Relaxed structures from a DFT study of the reaction N2H4* → NH2NH* + H* on Mo(110) precovered with 4.5 N(CH3)2 per nm²

They can include metastable forms and reference structures, such as a clean host or a free molecule. Learned potentials proposed many of the starting structures, and made any amorphous part.

A slab (C10H30Mo64N5), relaxed in rev-vdW-DF2 with the first 32 atoms held:
109
Lattice="10.9074 0 0 -3.6358 10.2836 0 0 0 25" pbc="T T F"
Mo 0 0 6
Mo 2.727 0 6
Mo 5.454 0 6
Mo 8.181 0 6
Mo -0.909 2.571 6
Mo 1.818 2.571 6
Mo 4.545 2.571 6
Mo 7.272 2.571 6
Mo -1.818 5.142 6
Mo 0.909 5.142 6
Mo 3.636 5.142 6
Mo 6.363 5.142 6
Mo -2.727 7.713 6
Mo 0 7.713 6
Mo 2.727 7.713 6
Mo 5.454 7.713 6
Mo 0.909 1.285 8.226
Mo 3.636 1.285 8.226
Mo 6.363 1.285 8.226
Mo 9.089 1.285 8.226
Mo 0 3.856 8.226
Mo 2.727 3.856 8.226
Mo 5.454 3.856 8.226
Mo 8.181 3.856 8.226
Mo -0.909 6.427 8.226
Mo 1.818 6.427 8.226
Mo 4.545 6.427 8.226
Mo 7.272 6.427 8.226
Mo -1.818 8.998 8.226
Mo 0.909 8.998 8.226
Mo 3.636 8.998 8.226
Mo 6.363 8.998 8.226
Mo 8.164 0.014 10.441
Mo 4.56 2.554 10.447
Mo -0.008 7.719 10.447
Mo -0.929 10.282 10.447
Mo 1.83 10.272 10.437
Mo -0.888 2.558 10.457
Mo 1.782 2.587 10.481
Mo 7.232 2.593 10.47
Mo -1.781 5.125 10.482
Mo 3.682 5.12 10.491
Mo 0.885 5.159 10.466
Mo 6.315 5.162 10.483
Mo -2.713 7.703 10.455
Mo 2.762 7.697 10.472
Mo 5.431 7.722 10.477
Mo -3.624 10.271 10.453
Mo 3.612 1.285 12.528
Mo 9.072 1.31 12.519
Mo 2.741 3.862 12.539
Mo 8.156 3.858 12.531
Mo 1.833 6.405 12.532
Mo 0.887 8.983 12.535
Mo 6.4 8.99 12.536
Mo 7.286 6.415 12.553
Mo -1.809 8.979 12.61
Mo 0.95 1.282 12.683
Mo 6.395 1.277 12.671
Mo -0.959 6.413 12.702
Mo 3.598 9.037 12.656
Mo 0 3.835 12.896
Mo 5.443 3.84 12.934
Mo 4.504 6.492 12.931
N 5.744 2.18 14.525
N 0.331 2.279 14.506
N -0.386 5.335 14.507
N 4.123 8.156 14.537
H 3.688 1.446 14.614
H 9.229 1.456 14.633
N 5.112 5.231 14.604
H 1.632 6.038 14.703
H 6.242 8.584 14.715
H 7.033 6.176 14.823
H 3.163 4.554 15.047
H 8.615 4.566 14.974
H 2.047 8.07 14.991
H 2.25 2.951 15.068
C 4.63 1.516 15.209
C 10.132 1.68 15.249
H 7.648 2.847 15.158
C 0.707 5.892 15.301
C 5.274 8.701 15.263
C 6.257 5.651 15.417
H 4.901 0.49 15.517
C 1.376 2.475 15.518
C -1.456 5.072 15.473
C 3.004 8.262 15.491
H 5.11 9.765 15.495
C 6.789 2.294 15.551
C 4.069 4.877 15.572
H 10.456 0.73 15.713
H 0.415 6.863 15.742
H 7.14 1.294 15.876
H 6.74 4.796 15.913
H -1.836 6.015 15.916
H 2.962 9.286 15.912
H 1.693 1.504 15.95
H 4.315 2.074 16.115
H 9.763 2.35 16.051
H 1.003 5.211 16.124
H 4.409 4.068 16.243
H 3.805 5.741 16.208
H 5.935 6.347 16.209
H 5.437 8.18 16.227
H -1.089 4.435 16.302
H 3.119 7.565 16.346
H 1.005 3.105 16.351
H 6.402 2.809 16.454
